DFT (r2SCAN) run on MgGa2Se4 [I-4] finished: hole mass (harmonic mean over directions) = 0.942 m_e, shear modulus (Hill average) = 21.15 GPa, Young's modulus (Hill average) = 53.51 GPa, elastic constant C11 = 55.22 GPa, elastic constant C12 = 23.80 GPa, elastic constant C13 = 32.37 GPa
PBEsol+DMFT run on Hf2TiC2 [R-3m] finished: largest lasting moment of a d shell in the paramagnet = 0.074 μB, largest instantaneous moment of a d shell = 1.507 μB, mass enhancement of the quasiparticles = 1.017
DFT (PBEsol) run on Ru2Co [P63/mmc], on the lattice of Fe2Co (remark: without LO-TO splitting) finished: highest zone-center phonon frequency = 352 cm⁻¹
DFT (PBEsol) run on Ba2ScO3 [Immm] finished: volume = 17.9 Å³ per atom
hybrid DFT (HSE06) run on SrCdBiF [P4/nmm], -2% uniaxial strain along [110] finished: volume = 24.8 Å³ per atom
SevenNet-0 (machine-learned potential) run on In2Ga2AsSb3 [Pmm2], +1% biaxial strain in the (100) plane (remark: without LO-TO splitting) finished: highest zone-center phonon frequency = 196 cm⁻¹
DFT (r2SCAN) run on CsLuSe2 [P-3m1] finished: calculated smallest direct gap = 2.388 eV
DFT (PBEsol) run on double perovskite strontium aluminum tantalate, under 2.5 GPa pressure finished: Poisson's ratio (Hill average) = 0.245, longitudinal speed of sound in a polycrystal = 7.189 km/s, transverse speed of sound in a polycrystal = 4.179 km/s, elastic Debye temperature = 609.7 K
rVV10 run on Mo4Se3 [R-3m] finished: volume = 18.4 Å³ per atom
DFT (PBEsol) run on Sc3ZnC [Pm-3m] finished: volume = 17.7 Å³ per atom
DFT (r2SCAN) run on Sr2PdCu [R3m], under biaxial strain of -3% in the (11-20) plane finished: density of states within about 0.2 eV of the Fermi level = 0.635 states/eV per atom, mean Fermi velocity = 4.818 10⁵ m/s, energy relative to the unstrained cell = 9.064 meV/atom, mean in-plane stress, positive in tension = -1.510 GPa
PET-MAD-S 1.6 (machine-learned potential) run on ZrMo2CN2 [I4mm] finished: volume = 11.2 Å³ per atom
PET-OMAD-S (machine-learned potential) run on ordered Sc0.5In0.5N [R-3m], under biaxial strain of +1.6% in the (0001) plane finished: volume = 12.1 Å³ per atom
DFT (r2SCAN) run on ScPS2 [Cm] finished: bulk modulus = 23 GPa
DFT (PBEsol) run on Cs2Na2TiTe4 [C222] finished: formation energy = -0.91 eV per atom
DFT (PBEsol) run on CaAl2Te4 [P4/nbm], -0.5% biaxial strain in the (001) plane finished: calculated band gap = 1.21 eV